crystal  space group  case  experiment  theory  remark  result
C1 Ge2 Si1(11-20) surface  #160  7.1 Å thick layer  -  PBE+D3(BJ)  -  work function 4.5 eV
Al (aluminum)  -  (111) face, 7.0 Å thick layer  -  MS2  doubtful  density of states within about 0.2 eV of the Fermi energy 0.323 states/eV per atom
In1 O3 Sc1  #148  V(In)⁰, cell size N_atoms = 40  -  r²SCAN  -  mean radial shift ⟨Δr⟩ of the defect's first neighbours (negative if inward) 0.187 Å; max. displacement of host atoms 0.247 Å
Ca2NH  P-3m1  (11-20) surface, 10.4 Å film  -  LDA  -  CBM depth below vacuum 1.8 eV
ordered GaAl0.5In0.5O3  #8  -  -  GGA-PBE  -  formation energy -2.0 eV atom⁻¹
CuPt-ordered Ga0.5Al0.5As(11-20) surface  -  12.1 Å thick layer  -  GGA-PBE  -  CBM depth below vacuum 4.2 eV
CuCr2S4 (copper thiochromite)  #141  V(Cu)⁰, 28-atom simulation cell, with respect to the elemental phases  -  r²SCAN  doubtful: it includes the strain energy of another functional's geometry  ΔEf 1.6 eV
K2SbNbO6  Pmm2  neutral K vacancy, 40-atom cell, from the pure elements  -  r²SCAN  -  ΔEf 5.0 eV
ordered In0.4Ga0.4Al0.2P(11-20) surface  #160  6.0 Å thick layer  -  MACE-MPA-0 (machine-learned potential)  -  surface energy γ 0.6 J/m²
ordered LaTa0.5Nb0.5O4  #3  -  -  MACE-MPA-0 (machine-learned potential)  -  bulk modulus 131 GPa
CoNiSi4  C2/m  -  -  r²SCAN  doubtful: it includes the strain energy of another functional's geometry  formation energy -0.4 eV atom⁻¹
Ga1 Hg1(001) surface  #198  8.6 Å thick layer  -  PET-MAD-S 1.6 (machine-learned potential)  -  surface energy γ 0.0 J/m²
hcp nickel(0001) surface  #194  18.1 Å thick layer  Ni (Fm-3m): mean surface energy = 1.94 J/m² (at melting point, in vacuum, zero creep)  GGA-PBEsol  -  surface energy γ 2.2 J/m²
HfGeO4  Cmmm  N substituting for O (next to 1 Ge and 2 Hf), 12.5% N  -  LDA  -  net spin magnetic moment per cell 1 μB; largest atomic spin magnetic moment 0.782 μB
gamma-TiCu  #129  -  -  GGA-PBEsol  -  density of states within about 0.2 eV of the Fermi energy 0.596 states/eV per atom; ⟨vF⟩ 3.992 10⁵ m/s
In3Ga3S2Se4  Cm  sheet, 2 layers  -  PBE+D3(BJ)  doubtful  ionization potential (IP) 5.4 eV